formula, system, functional, remark, result
bare monoclinic HfO2(001), "ordered monolayer of the phosphonic acid C8H19O3P (R-PO(OH)2 → RPO3H* + H*, R = octyl, H* on a surface anion)", rev-vdW-DF2, "this kind of calculation missed its lab check; at one density or more, protons moved, so the layer isn't quite the equation's product; at one density or more, includes a rearrangement of the surface", packing density with the lowest energy per molecule (out of 2.53 and 3.79) 2.53 molecules/nm²
"hydroxylated α-Al2O3(0001), with 15.3 bridging OH per nm²", "ordered monolayer of the silanetriol C8H20O3Si (O-H* + R-Si(OH)3 → O-Si(OH)2R* + H2O, R = octyl)", optB88-vdW on rev-vdW-DF2 geometries, this kind of calculation missed its lab check; the silanes aren't cross-linked, packing density with the lowest energy per molecule (out of 3.41 and 5.11) 3.41 molecules/nm²
bare Cu(111), "ordered monolayer of the sulfonic acid C18H38O3S (R-SO3H → RSO3* + ½ H2, R = octadecyl)", optB88-vdW on rev-vdW-DF2 geometries, this kind of calculation missed its lab check, "packing density with the lowest energy per molecule (out of 3.64, 4.55 and 5.21) 4.55 molecules/nm²"
adsorbate-free W(110) surface, "ordered monolayer of the phosphonic acid C12H27O3P (R-PO(OH)2 → RPO3H* + ½ H2, R = dodecyl)", optB88-vdW on rev-vdW-DF2 geometries, this kind of calculation missed its lab check, "packing density with the lowest energy per molecule (out of 3.54, 4.04 and 4.72) 4.72 molecules/nm²"